First-principles data

Task: estimate the harmonic transition-state theory on r2SCAN+rVV10//rev-vdW-DF2 result for MoF* dissociation to Mo* and F* on the Mo(111) surface (remark: the same calculation in rev-vdW-DF2 missed its lab check on barriers).
Answer: log10 of the rate constant of the forward reaction in s⁻¹ at 200 °C 6.5, log10 of the rate constant of the forward reaction in s⁻¹ at 300 °C 7.7, log10 of the rate constant of the forward reaction in s⁻¹ at 400 °C 8.4 and log10 k_b (s⁻¹ per site, unit coverages) at 300 °C 10.9

Task: estimate the harmonic transition-state theory on RPBE//rev-vdW-DF2 result for the reaction Ta(N(CH3)2)4(NH2)* → Ta(N(CH3)2)4(NH)* + H* on N-terminated ε-TaN(10-11).
Answer: log10 of the rate constant of the forward reaction in s⁻¹ at 200 °C 7.2, log10 of the rate constant of the forward reaction in s⁻¹ at 300 °C 8.2, log10 of the rate constant of the forward reaction in s⁻¹ at 400 °C 8.9 and log10 k_b (s⁻¹ per site, unit coverages) at 300 °C -5.2

Q: What does harmonic transition-state theory on r2SCAN+rVV10//rev-vdW-DF2 give for HCN* → CN* + H* on Ru(10-11) (remark: the same calculation in rev-vdW-DF2 missed its lab check on barriers)?
A: The log10 of the rate constant of the forward reaction in s⁻¹ at 200 °C is 9.7, the log10 of the rate constant of the forward reaction in s⁻¹ at 300 °C is 10.3, the log10 of the rate constant of the forward reaction in s⁻¹ at 400 °C is 10.8, the log10 k_b (s⁻¹ per site, unit coverages) at 300 °C is 5.0 and the common logarithm of the reaction probability per molecule striking the surface from the gas at 300 °C is 0.0.

Q: What does harmonic transition-state theory on r2SCAN+rVV10//rev-vdW-DF2 give for the reaction SiN(C(CH3)(NCH3))(CH3)* → Me-amd* + Si* on Sc/Si-terminated ScSi(010) (axes c < a < b) (Me-amd: N,N'-dimethylacetamidinate) (remark: the same calculation in rev-vdW-DF2 missed its lab check on barriers; the program warned about an electronic state)?
A: The log10 of the rate constant of the forward reaction in s⁻¹ at 200 °C is 11.7, the log10 of the rate constant of the forward reaction in s⁻¹ at 300 °C is 11.9, the log10 of the rate constant of the forward reaction in s⁻¹ at 400 °C is 12.0 and the log10 k_b (s⁻¹ per site, unit coverages) at 300 °C is 0.1.

Task: estimate the harmonic transition-state theory on r2SCAN+rVV10//rev-vdW-DF2 result for the surface step BHOC(CH3)(CHC(CH3)(O))* → BOC(CH3)(CHC(CH3)(O))* + H* on the Rh(211) surface (remark: the same calculation in rev-vdW-DF2 missed its lab check on barriers; a bond is so stretched that an adsorbate may be little more than its pieces; the slab's lower magnetic state isn't used).
Answer: log10 of the rate constant of the forward reaction in s⁻¹ at 200 °C 12.8, log10 of the rate constant of the forward reaction in s⁻¹ at 300 °C 12.8 and log10 of the rate constant of the forward reaction in s⁻¹ at 400 °C 12.8

Q: What does harmonic transition-state theory on optB88-vdW//rev-vdW-DF2 give for the dissociation of adsorbed CH2CHCCH into adsorbed CHCHCCH and H on the Co/Si-terminated CoSi2(110) surface (remark: the same calculation in rev-vdW-DF2 missed its lab check on barriers)?
A: The log10 of the rate constant of the forward reaction in s⁻¹ at 200 °C is 5.5, the log10 of the rate constant of the forward reaction in s⁻¹ at 300 °C is 6.8, the log10 of the rate constant of the forward reaction in s⁻¹ at 400 °C is 7.7, the log10 k_b (s⁻¹ per site, unit coverages) at 300 °C is 5.9 and the common logarithm of the reaction probability per molecule striking the surface from the gas at 300 °C is 0.0.

Task: estimate the harmonic transition-state theory on r2SCAN+rVV10//rev-vdW-DF2 result for IrHF5* → IrF5* + H* on Ir(111) (remark: the same calculation in rev-vdW-DF2 missed its lab check on barriers).
Answer: log10 of the rate constant of the forward reaction in s⁻¹ at 200 °C 13.0, log10 of the rate constant of the forward reaction in s⁻¹ at 300 °C 13.1, log10 of the rate constant of the forward reaction in s⁻¹ at 400 °C 13.1 and log10 k_b (s⁻¹ per site, unit coverages) at 300 °C 5.8

Q: What does harmonic transition-state theory on rev-vdW-DF2 give for the dissociation of adsorbed C2H6 into adsorbed C2H5 and H on the Si/Ti-terminated Ti5Si3(0001) surface (remark: this method missed its lab check on barriers; the program warned about an electronic state)?
A: The log10 of the rate constant of the forward reaction in s⁻¹ at 200 °C is 9.9, the log10 of the rate constant of the forward reaction in s⁻¹ at 300 °C is 10.2, the log10 of the rate constant of the forward reaction in s⁻¹ at 400 °C is 10.4, the log10 k_b (s⁻¹ per site, unit coverages) at 300 °C is -5.9 and the common logarithm of the reaction probability per molecule striking the surface from the gas at 300 °C is -1.8.

Task: estimate the harmonic transition-state theory on rev-vdW-DF2 result for the reaction SiClOH* → SiOH* + Cl* on Si-terminated Mo3Si(110) (remark: this method missed its lab check on barriers).
Answer: log10 of the rate constant of the forward reaction in s⁻¹ at 200 °C 9.7, log10 of the rate constant of the forward reaction in s⁻¹ at 300 °C 10.4, log10 of the rate constant of the forward reaction in s⁻¹ at 400 °C 10.9 and log10 k_b (s⁻¹ per site, unit coverages) at 300 °C 10.3

Q: What does harmonic transition-state theory on RPBE//rev-vdW-DF2 give for the reaction CH3C(CH2)N* → CH3C(CH)N* + H* on Si-terminated hexagonal MoSi2(10-11)?
A: The log10 of the rate constant of the forward reaction in s⁻¹ at 200 °C is 1.9, the log10 of the rate constant of the forward reaction in s⁻¹ at 300 °C is 3.8, the log10 of the rate constant of the forward reaction in s⁻¹ at 400 °C is 5.2 and the log10 k_b (s⁻¹ per site, unit coverages) at 300 °C is 3.3.

Task: estimate the harmonic transition-state theory on r2SCAN+rVV10//rev-vdW-DF2 result for the reaction Cu(acac)2* → Cu(acac)* + acac* on Al-terminated θ-CuAl2(001) precovered with 3.8 CH3 per nm² (1.83 nm² cell, acac: acetylacetonate) (remark: the same calculation in rev-vdW-DF2 missed its lab check on clean surfaces' barriers; the surface itself rearranges; it may split as it lands; the barrier may be far too high, as the path may not begin at the reactant's lowest pose; the layer rearranges into a higher form than its reference, and a lower one may exist; the search may have missed a lower arrangement of the layer; an earlier saddle may be higher; may be too fast, as any rise to the separated fragments isn't counted).
Answer: log10 of the rate constant of the forward reaction in s⁻¹ at 200 °C 5.9, log10 of the rate constant of the forward reaction in s⁻¹ at 300 °C 7.1 and log10 of the rate constant of the forward reaction in s⁻¹ at 400 °C 8.0

Q: What does harmonic transition-state theory on r2SCAN+rVV10//rev-vdW-DF2 give for N atom transfer from adsorbed HCN to the Al-terminated RuAl(100) surface, leaving CH* (remark: the same calculation in rev-vdW-DF2 missed its lab check on barriers)?
A: The log10 of the rate constant of the forward reaction in s⁻¹ at 200 °C is -4.6, the log10 of the rate constant of the forward reaction in s⁻¹ at 300 °C is -1.4, the log10 of the rate constant of the forward reaction in s⁻¹ at 400 °C is 0.8, the log10 k_b (s⁻¹ per site, unit coverages) at 300 °C is 1.7 and the common logarithm of the reaction probability per molecule striking the surface from the gas at 300 °C is -4.7.

Q: What does harmonic transition-state theory on rev-vdW-DF2 give for the dissociation of adsorbed CHNH2 into adsorbed CHNH and H on the Co/Si-terminated CoSi(100) surface (remark: this method missed its lab check on barriers)?
A: The log10 of the rate constant of the forward reaction in s⁻¹ at 200 °C is 3.6, the log10 of the rate constant of the forward reaction in s⁻¹ at 300 °C is 5.3, the log10 of the rate constant of the forward reaction in s⁻¹ at 400 °C is 6.5 and the log10 k_b (s⁻¹ per site, unit coverages) at 300 °C is 5.8.

Q: What does harmonic transition-state theory on RPBE//rev-vdW-DF2 give for CH3N(CH3)CH2CHN(CH3)CH3* → CH3N(CH3)CH2CN(CH3)CH3* + H* on Ni(111)?
A: The log10 of the rate constant of the forward reaction in s⁻¹ at 200 °C is 8.5, the log10 of the rate constant of the forward reaction in s⁻¹ at 300 °C is 9.3, the log10 of the rate constant of the forward reaction in s⁻¹ at 400 °C is 9.9 and the log10 k_b (s⁻¹ per site, unit coverages) at 300 °C is 6.4.

Task: estimate the harmonic transition-state theory on r2SCAN+rVV10//rev-vdW-DF2 result for the reaction Ti(N(CH3)2)3(Cp)* + H* → Ti(N(CH3)2)2(Cp)* + HN(CH3)2* on Si-terminated C54-TiSi2(111) (remark: the same calculation in rev-vdW-DF2 missed its lab check on barriers; the saddle is only one stage's, and another may be higher; DFT didn't follow the whole path).
Answer: log₁₀(k_1/s⁻¹), forward step, per site with θ = 1 for each adsorbed reactant, T = 200 °C 4.8, log₁₀(k_1/s⁻¹), forward step, per site with θ = 1 for each adsorbed reactant, T = 300 °C 6.5, log₁₀(k_1/s⁻¹), forward step, per site with θ = 1 for each adsorbed reactant, T = 400 °C 7.6 and log10 k_b (s⁻¹ per site, unit coverages) at 300 °C 2.2

Task: estimate the harmonic transition-state theory on rev-vdW-DF2 result for the reaction Ir(EtCp)* → Ir(cyclo[C(CHCH3)CHCHCHCH])* + H* on Si-terminated IrSi(011) (axes b < a < c) (remark: this method missed its lab check on barriers; the barrier may be too low, as DFT didn't follow the whole path).
Answer: log10 of the rate constant of the forward reaction in s⁻¹ at 200 °C 5.3, log10 of the rate constant of the forward reaction in s⁻¹ at 300 °C 6.6, log10 of the rate constant of the forward reaction in s⁻¹ at 400 °C 7.6 and log10 k_b (s⁻¹ per site, unit coverages) at 300 °C 3.8